## SbWAs<sub>3</sub> (R-3c)
PBEsol results
formation enthalpy: 0.25 eV/atom

## ordered Mg<sub>0.4</sub>Zn<sub>0.6</sub>Te (Imm2)
PW91 results
remark: doubtful: it includes the strain energy of another functional's geometry
formation enthalpy: -0.62 eV/atom

## SnHfCd<sub>4</sub>O<sub>8</sub> (P2/m)
r2SCAN results
formation enthalpy: -1.96 eV/atom

## H2NbBiO6 (R-3)
SevenNet-l3i5 (machine-learned potential) results
formation enthalpy: -1.18 eV/atom

## VHf<sub>2</sub>S<sub>3</sub>Te<sub>3</sub> (Cm)
vdW-DF results
remark: doubtful
formation enthalpy: -1.13 eV/atom

## WZrYbO<sub>6</sub> (P4mm)
PBEsol results
formation enthalpy: -2.87 eV/atom

## ordered Ba<sub>0.5</sub>Sr<sub>0.5</sub>ZrO<sub>3</sub> (P4/mmm)
PBEsol results
formation enthalpy: -3.38 eV/atom

## TiMoCS (P-6m2)
PW91 results
remark: doubtful: it includes the strain energy of another functional's geometry
formation enthalpy: -0.82 eV/atom

## TaSbO<sub>5</sub> (Cmcm)
PBE results
formation enthalpy: -1.89 eV/atom

## GaCdPtLi (F-43m)
PBEsol results
formation enthalpy: -0.51 eV/atom

## ordered Rb<sub>0.5</sub>Na<sub>0.5</sub>HO (Pm)
LDA results
remark: doubtful: it includes the strain energy of another functional's geometry
formation enthalpy: -1.43 eV/atom

## Pt3Se4Te2 (P3m1)
optB88-vdW results
formation enthalpy: -0.29 eV/atom

## SnMg<sub>6</sub>P (Amm2)
rSCAN results
remark: doubtful: it includes the strain energy of another functional's geometry
formation enthalpy: -0.11 eV/atom

## ordered W<sub>0.75</sub>Mo<sub>0.25</sub>Te<sub>2</sub> (P-6m2)
LDA results
remark: doubtful: it includes the strain energy of another functional's geometry
formation enthalpy: -0.14 eV/atom

## Ni<sub>3</sub>Co<sub>4</sub>Mn (P-4m2)
PBEsol results
formation enthalpy: 0.00 eV/atom

## InGa2PSb2 (P3m1)
PBEsol results
formation enthalpy: -0.08 eV/atom

## Mg<sub>2</sub>AsI (R3m)
PET-OMat-S (machine-learned potential) results
formation enthalpy: -0.65 eV/atom

## rhombohedral AlBiO<sub>3</sub> (R3c)
PBEsol results
formation enthalpy: -2.21 eV/atom

## PbSi<sub>5</sub>N<sub>8</sub> (R-3m)
PBEsol+D3(BJ) results
remark: doubtful: it includes the strain energy of another functional's geometry
formation enthalpy: -0.68 eV/atom

## Al<sub>2</sub>CdSe<sub>2</sub>Te<sub>2</sub> (P1)
PBEsol results
formation enthalpy: -0.54 eV/atom

## SbNbSe<sub>2</sub>Te<sub>2</sub> (P-6m2)
PBE+D3(BJ) results
formation enthalpy: -0.34 eV/atom

## VTaN<sub>2</sub> (Imm2)
r2SCAN results
formation enthalpy: -1.35 eV/atom

## CoMg<sub>2</sub>CdO<sub>4</sub> (Pm)
PBEsol results
formation enthalpy: -1.72 eV/atom

## ZnAg<sub>2</sub>SiSe<sub>4</sub> (P-3m1)
PBEsol+D3(BJ) results
remark: doubtful: it includes the strain energy of another functional's geometry
formation enthalpy: -0.03 eV/atom